Computed values

Calculations on potassium indium bromide (KIn2Br3) (Cmcm, No. 63) with HSE06 yield a calculated band gap of 1.96 eV.